DFT results

With HSE06, we obtain for substitutional Rh on the Ga site in InGaZnO₄ (P2/m) (Ga and Zn ordered in rows, charge -1, spin 1/2, about Cs symmetry, nucleus: Rh with 5 O at 2.07 to 2.25 Å, part of the defect and with the most spin) (remark: transition-metal guests' couplings missed their lab check; the orbital term is left out, and may be large) a smallest-magnitude principal value of the ¹⁰³Rh hyperfine tensor of 10.2 MHz, a middle-magnitude eigenvalue of the ¹⁰³Rh hyperfine tensor A of -37.1 MHz, a principal component of the ¹⁰³Rh A tensor largest in absolute value of 47.7 MHz and a core-polarisation contribution to A_iso(Rh-103) of 13.7 MHz.